Calculated properties

At the DFT (r2SCAN) level, wurtzite-derived orthorhombic zinc tin nitride (Pna21, No. 33) shows a cell volume per atom of 13 Å^3/atom.
According to DFT (r2SCAN), LiCuO2 (Pnma) has a bulk elastic modulus of 84 GPa.
At the r²SCAN+rVV10 level, Sc16Sb15Te (Im-3m) shows a calculated density of 5.51 g/cc, a formation energy ΔEcp relative to the most competing phases of -2 meV per atom, a cohesive energy Ec of 4.65 eV/atom and a N(EF) of 0.17 per eV per atom.
At the DFT (r2SCAN) level, zircon dysprosium vanadate shows a rigidity modulus of 55 GPa and a Young's modulus of 146 GPa.
At the DFT (r2SCAN) level, orthorhombic LiPt5Cu3 (Pmmm, No. 47) shows a bulk elastic modulus of 196 GPa.
At the DFT (r2SCAN) level, the (011) face of orthorhombic Pd13Tl3 (Amm2, No. 38) (remark: on the Pd3Tl side of (011), next to Pd) shows an energy barrier for dissociating gaseous H2O on the surface (r²SCAN) of 0.57 eV, a dissociation barrier of adsorbed H2O (r2SCAN) of 1.05 eV, a TS energy for H2O bond scission calculated with the r2SCAN meta-GGA of 0.57 eV and a DFT-r2SCAN energy of side-by-side H2O dissociation products of -0.14 eV.
At the r²SCAN+U level, tetragonal Cu2HfO4 (I41/a, No. 88) shows a ΔEf of -2.1 eV/atom.
According to DFT (r2SCAN), orthorhombic Pd5Sb (Cmmm, No. 65) has a bulk elastic modulus of 170 GPa.
At the DFT-PBEsol level, the (130) face of orthorhombic Y2AcS4 (Cmcm, No. 63) shows a workfunction of 2.6 eV.
According to RPBE, the (111) surface of Tl2Mn2O7 (Fd-3m) has a RPBE adsorption energy of OOH of 4.49 eV.
According to DFT (r2SCAN), tetragonal CaCu2(BO3)2 (I-42m, No. 121) has a rigidity modulus of 32 GPa and a Young's modulus of 85 GPa.
According to DFT (r2SCAN), the (010) surface of Th2Ir2In (Cmmm) has an Ead (intact CH4, r2SCAN) of -0.18 eV.